Calculated properties

With r²SCAN ΔSCF, we obtain for a Ga atom (neighbours O at 1.81, 1.82, 1.87 and 1.91 Å; nearest metal Zn at 3.08 Å; 2.39 Å from the defect) at interstitial H (charge +1; as a hydroxyl; nearest metals Ga at 2.4 Å, Zn at 2.5 Å, Ga at 2.9 Å, In at 3.0 Å and In at 3.0 Å) in In-Ga-Zn oxide (amorphous, 1:3:2 metal atomic ratio) (remark: not checked against measurements; a learned potential made the glass; without the cell's charged background, about 0.2 eV higher per unit of positive charge) a core-level Ga 2p binding-energy shift (relative to its element's mean in the defect-free film) of 0.51 eV.

Calculations on a Ga atom (with a share of the trapped electrons; neighbours O at 1.85, 1.90 and 1.91 Å; nearest metal Ga at 2.37 Å; 4.1 Å from the defect) at an O vacancy holding one H (charge -1; as H on metal; the missing O was bonded to 1 Ga and 3 Zn; nearest metals Ga at 1.8 Å, Zn at 1.9 Å, Zn at 2.2 Å, Zn at 2.6 Å and Zn at 3.3 Å) in amorphous In-Ga-Zn oxide (In:Ga:Zn = 1:3:6) with r²SCAN ΔSCF (remark: not checked against measurements; a learned potential made the glass; metals trap two of the electrons, and in HSE06 such forms are almost never as stable as charge +1; without the cell's charged background, about 0.2 eV higher per unit of positive charge) yield a core-level Ga 2p binding-energy shift (relative to its element's mean in the defect-free film) of -0.28 eV.

Calculations on a Ga atom (with a share of the trapped electrons; neighbours O at 1.87, 1.87 and 1.93 Å; nearest metal In at 2.59 Å; 1.82 Å from the defect) at an O vacancy (charge 0; the missing O was bonded to 3 In and 1 Ga; nearest metals In at 1.5 Å, Ga at 1.8 Å, In at 2.6 Å, In at 2.7 Å and Ga at 3.2 Å) in low-density a-InGaZnO4 model with ρ = 5.53 g·cm⁻³ with r²SCAN ΔSCF (remark: not checked against measurements; a learned potential made the glass; includes a lasting rearrangement of the glass) yield a core-level Ga 2p binding-energy shift (relative to its element's mean in the defect-free film) of -0.31 eV.

Calculations on a Ga atom (with a share of the trapped electrons; neighbours O at 1.87, 1.89 and 1.94 Å; nearest metal In at 2.65 Å; 4.68 Å from the defect) at interstitial H (charge -1; as a hydroxyl; nearest metals Ga at 2.3 Å, In at 2.5 Å, In at 2.7 Å, In at 2.9 Å and Zn at 3.2 Å) in amorphous In-Ga-Zn oxide (In:Ga:Zn = 2:2:1) with r²SCAN ΔSCF (remark: not checked against measurements; a learned potential made the glass; metals trap two of the electrons, and in HSE06 such forms are almost never as stable as charge +1; without the cell's charged background, about 0.2 eV higher per unit of positive charge) yield a core-level Ga 2p binding-energy shift (relative to its element's mean in the defect-free film) of -0.41 eV.

With r²SCAN ΔSCF, we obtain for a Ga atom (with a share of the trapped electrons; neighbours O at 1.88, 1.94, 1.95 and 2.14 Å; nearest metal In at 2.80 Å; 1.66 Å from the defect) at an O vacancy (charge 0; the missing O was bonded to 1 In, 1 Ga and 2 Zn; nearest metals Ga at 1.7 Å, In at 1.9 Å, Zn at 2.0 Å, Zn at 2.6 Å and Ga at 2.8 Å) in amorphous In-Ga-Zn oxide (In:Ga:Zn = 2:1:3) (remark: not checked against measurements; a learned potential made the glass; it may ionize in a larger cell) a core-level Ga 2p binding-energy shift (relative to its element's mean in the defect-free film) of -0.55 eV.

Calculations on a Ga atom (neighbours O at 1.83, 1.84, 1.85 and 1.86 Å; nearest metal Ga at 3.05 Å; 2.5 Å from the defect) at interstitial H (charge +1; as a hydroxyl; nearest metals Ga at 2.3 Å, Ga at 2.4 Å, Ga at 2.5 Å, Ga at 2.5 Å and Ga at 3.1 Å) in non-crystalline Ga-Zn oxide of metal composition Ga:Zn = 5:1 with LAK ΔSCF on r²SCAN geometries (remark: not checked against measurements; a learned potential made the glass; without the cell's charged background, about 0.2 eV higher per unit of positive charge) yield a core-level Ga 2p binding-energy shift (relative to its element's mean in the defect-free film) of 0.37 eV.

Calculations on β-Ga2O3 (atom: Ga with 4 O at 1.84 to 1.87 Å) with r²SCAN ΔSCF (remark: such values missed their lab check) yield a core-level Ga 2p binding-energy shift (relative to the mean over Ga's sites in the perfect crystal) of 0.04 eV.

With r²SCAN ΔSCF, we obtain for interstitial O in wurtzite GaN (space group P63mc) (charge -2, atom: Ga with 1 O at 1.89 Å and 4 N at 2.02 to 2.05 Å, 1.9 Å from the defect) (remark: such values missed their lab check, which had only other elements) a core-level Ga 2p binding-energy shift (relative to the perfect crystal) of -1.34 eV, an initial-state part of the Ga 2p shift (relative to the perfect crystal) of -1.40 eV and a final-state (screening) part of the Ga 2p shift (relative to the perfect crystal) of 0.06 eV.

Calculations on a metal with a share of the trapped electrons at an O vacancy (charge 0) in In-Ga-Zn oxide (amorphous, 2:1:2 metal atomic ratio) with LAK ΔSCF on r²SCAN geometries (remark: not checked against measurements; a learned potential made the glass; some sites may ionize in a larger cell) yield a core-level Ga 2p binding-energy shift (relative to its element's mean in the defect-free film, mean over 11 sites where that is Ga) of -0.27 eV, a core-level Ga 2p binding-energy shift (relative to its element's mean in the defect-free film, lowest of 11 sites where that is Ga) of -0.96 eV, a core-level Ga 2p binding-energy shift (relative to its element's mean in the defect-free film, highest of 11 sites where that is Ga) of 0.13 eV, a scatter (1σ) of the core-level Ga 2p binding-energy shift (over 11 sites where that is Ga) of 0.30 eV, a core-level Ga 2p binding-energy shift (relative to its element's mean in the defect-free film, mean over the 8 sites where it's bonded to 3 O) of -0.32 eV and a core-level Ga 2p binding-energy shift (relative to its element's mean in the defect-free film, mean over the 3 sites where it's bonded to 4 O) of -0.16 eV.

With HSE06 ΔSCF on r²SCAN geometries, we obtain for a Ga atom (neighbours O at 1.83, 1.86, 1.90 and 1.91 Å; nearest metal In at 3.23 Å) in In-Ga-Zn oxide (amorphous, 3:1:2 metal atomic ratio) (defect-free, quenched sample 5) (remark: not checked against measurements; a learned potential made the glass) a core-level Ga 2p binding-energy shift (relative to its element's mean in the defect-free film) of -0.07 eV.

With HSE06 ΔSCF on r²SCAN geometries, we obtain for a Ga atom (with a share of the trapped electrons; neighbours O at 1.83, 1.87 and 1.91 Å; nearest metal Ga at 2.64 Å; 1.58 Å from the defect) at an O vacancy (charge 0; the missing O was bonded to 1 In and 2 Ga; nearest metals Ga at 1.6 Å, Ga at 1.6 Å, In at 2.1 Å, Zn at 3.2 Å and In at 3.2 Å) in amorphous In-Ga-Zn oxide (In:Ga:Zn = 2:1:1) (remark: not checked against measurements; a learned potential made the glass) a core-level Ga 2p binding-energy shift (relative to its element's mean in the defect-free film) of -0.17 eV.

With r²SCAN ΔSCF, we obtain for a Ga atom (neighbours O at 1.83, 1.84 and 1.88 Å; H at 1.56 Å; nearest metal Ga at 2.96 Å; 1.56 Å from the defect) at interstitial H (charge -1; as H on metal; nearest metals Ga at 1.6 Å, Ga at 2.1 Å, Ga at 2.9 Å, Zn at 3.1 Å and Zn at 3.2 Å) in non-crystalline Ga-Zn oxide of metal composition Ga:Zn = 2:1 (remark: not checked against measurements; a learned potential made the glass; usually not the lowest form at this charge; includes a lasting rearrangement of the glass; without the cell's charged background, about 0.2 eV higher per unit of positive charge) a core-level Ga 2p binding-energy shift (relative to its element's mean in the defect-free film) of -0.44 eV.

Calculations on a Ga atom (neighbours O at 1.81, 1.83, 1.85 and 1.88 Å; nearest metal In at 3.20 Å; 3.94 Å from the defect) at an O vacancy (charge +2; the missing O was bonded to 3 In and 1 Ga; nearest metals Ga at 2.1 Å, In at 2.4 Å, In at 2.6 Å, Ga at 3.2 Å and In at 3.3 Å) in non-crystalline In-Ga oxide of metal composition In:Ga = 2:1 with HSE06 ΔSCF on r²SCAN geometries (remark: not checked against measurements; a learned potential made the glass; without the cell's charged background, about 0.2 eV higher per unit of positive charge) yield a core-level Ga 2p binding-energy shift (relative to its element's mean in the defect-free film) of -0.16 eV.

Calculations on a Ga atom (bonded to 4 O at 1.79 to 1.95 Å; 6.1 Å from the defect's centre; 1.1 Å into the amorphous In3GaZn2O8 from the interface) at an O vacancy with added H (charge +3; 0.3 Å into the amorphous HfO2 from the interface) in a stack of amorphous HfO2 on amorphous In3GaZn2O8 with HSE06 ΔSCF (remark: atoms' shifts narrowly missed their lab check; one small model of the interface; includes a wider rearrangement of the stack; atoms move off their sites; the passivant doesn't stay bonded at the defect) yield a core-level Ga 2p binding-energy shift (relative to the mean line inside the amorphous In3GaZn2O8 without the defect) of 0.55 eV.

Calculations on a Ga atom (neighbours O at 1.81, 1.83, 1.84 and 1.90 Å; nearest metal Zn at 3.05 Å) in amorphous In-Ga-Zn oxide (In:Ga:Zn = 4:2:3) (defect-free, quenched sample 1) with LAK ΔSCF on r²SCAN geometries (remark: not checked against measurements; a learned potential made the glass) yield a core-level Ga 2p binding-energy shift (relative to its element's mean in the defect-free film) of -0.34 eV.

Calculations on an As vacancy adjacent to a Ga vacancy in GaAs (charge -2, atom: Ga with 3 As at 2.51 to 2.63 Å and 1 Ga at 2.92 Å, 2.0 Å from the defect) with HSE06 ΔSCF on r²SCAN geometries (remark: such values missed their lab check, which had only other elements; one k-point can split like atoms by about 0.3 eV) yield a core-level Ga 2p binding-energy shift (relative to the perfect crystal) of -0.51 eV.

Calculations on a Ga atom (bonded to 5 O at 1.82 to 2.03 Å; 4.1 Å from the defect's centre; 2.2 Å into the amorphous InGa3Zn2O8 from the interface) at C on O's site with added H (charge +4; spin moment 1 μB; 1.0 Å into the amorphous InGa3Zn2O8 from the interface) in a stack of amorphous HfO2 on amorphous InGa3Zn2O8 with r²SCAN ΔSCF on HSE06 geometries (remark: atoms' shifts narrowly missed their lab check; one small model of the interface; the mean of any spin-split line; includes a wider rearrangement of the stack; atoms move off their sites; a lower structure may be missing) yield a core-level Ga 2p binding-energy shift (relative to the mean line inside the amorphous InGa3Zn2O8 without the defect) of -0.02 eV.

Calculations on a Ga atom (neighbours O at 1.88, 1.94, 1.94, 1.97 and 1.98 Å; nearest metal In at 3.01 Å; 3.2 Å from the defect) at interstitial H (charge +1; as a hydroxyl; nearest metals Ga at 2.3 Å, In at 2.5 Å, Ga at 2.7 Å, Ga at 2.8 Å and In at 3.1 Å) in non-crystalline In-Ga oxide of metal composition In:Ga = 1:2 with r²SCAN ΔSCF (remark: not checked against measurements; a learned potential made the glass; without the cell's charged background, about 0.2 eV higher per unit of positive charge) yield a core-level Ga 2p binding-energy shift (relative to its element's mean in the defect-free film) of -0.12 eV.

Calculations on a Ga atom (with a share of the trapped electrons; neighbours O at 1.85, 1.89 and 1.90 Å; nearest metal In at 2.50 Å; 2.46 Å from the defect) at interstitial H (charge -1; as a hydroxyl; nearest metals Ga at 2.5 Å, Ga at 2.5 Å, In at 2.5 Å, In at 2.6 Å and In at 2.7 Å) in amorphous In-Ga oxide (In:Ga = 3:1) with HSE06 ΔSCF on r²SCAN geometries (remark: not checked against measurements; a learned potential made the glass; metals trap two of the electrons, and in HSE06 such forms are almost never as stable as charge +1; without the cell's charged background, about 0.2 eV higher per unit of positive charge) yield a core-level Ga 2p binding-energy shift (relative to its element's mean in the defect-free film) of -0.16 eV.

With HSE06 ΔSCF on r²SCAN geometries, we obtain for a Ga atom (neighbours O at 1.89, 1.91, 2.00 and 2.03 Å; H at 1.73 Å; nearest metal In at 3.08 Å; 1.73 Å from the defect) at an O vacancy holding two H (charge +2; as one H on metal and a hydroxyl; the missing O was bonded to 3 In and 1 Ga; nearest metals Ga at 1.8 Å, In at 2.3 Å, In at 2.3 Å, In at 2.3 Å and In at 3.5 Å) in In-Ga-Zn oxide (amorphous, 5:1:3 metal atomic ratio) (remark: not checked against measurements; a learned potential made the glass; without the cell's charged background, about 0.2 eV higher per unit of positive charge) a core-level Ga 2p binding-energy shift (relative to its element's mean in the defect-free film) of 0.43 eV.

With LAK ΔSCF on r²SCAN geometries, we obtain for a Ga atom (with a share of the trapped electrons; neighbours O at 1.86, 1.89 and 1.90 Å; nearest metal In at 2.59 Å; 1.49 Å from the defect) at an O vacancy (charge 0; the missing O was bonded to 2 In and 1 Ga; nearest metals Ga at 1.5 Å, In at 1.8 Å, Zn at 3.2 Å, In at 3.3 Å and Zn at 3.4 Å) in In-Ga-Zn oxide (amorphous, 5:1:6 metal atomic ratio) (remark: not checked against measurements; a learned potential made the glass; includes a lasting rearrangement of the glass) a core-level Ga 2p binding-energy shift (relative to its element's mean in the defect-free film) of -0.50 eV.

Calculations on a Ga atom (bonded to 4 N at 1.95 to 1.96 Å; 3.4 Å from the defect's centre; 4.2 Å into the Al0.25Ga0.75N from the interface at the Ga face (0001) of GaN) at interstitial H (charge +1; 5.4 Å into the Al0.25Ga0.75N from the interface at the Ga face (0001) of GaN) in a stack of pseudomorphic Al0.25Ga0.75N/GaN(0001) with HSE06 ΔSCF (remark: atoms' shifts narrowly missed their lab check; one small model of the interface; the alloy is an ordered stand-in; includes this model's interface dipole) yield a core-level Ga 2p binding-energy shift (relative to the mean line inside the GaN without the defect) of 0.48 eV.

Calculations on a Ga atom (neighbours O at 1.81, 1.81, 1.83 and 1.94 Å; nearest metal Zn at 2.79 Å; 2.73 Å from the defect) at an O vacancy (charge +2; the missing O was bonded to 2 Ga and 1 Zn; nearest metals Zn at 1.6 Å, Ga at 2.4 Å, Ga at 2.7 Å, Zn at 3.5 Å and Ga at 3.5 Å) in In-Ga-Zn oxide (amorphous, 2:3:1 metal atomic ratio) with LAK ΔSCF on r²SCAN geometries (remark: not checked against measurements; a learned potential made the glass; without the cell's charged background, about 0.2 eV higher per unit of positive charge) yield a core-level Ga 2p binding-energy shift (relative to its element's mean in the defect-free film) of 0.18 eV.

With HSE06 ΔSCF on r²SCAN geometries, we obtain for a Ga atom (neighbours O at 1.82, 1.83, 1.84 and 1.89 Å; nearest metal Ga at 2.99 Å) in non-crystalline In-Ga oxide of metal composition In:Ga = 1:1 (defect-free, quenched sample 1) (remark: not checked against measurements; a learned potential made the glass) a core-level Ga 2p binding-energy shift (relative to its element's mean in the defect-free film) of 0.02 eV.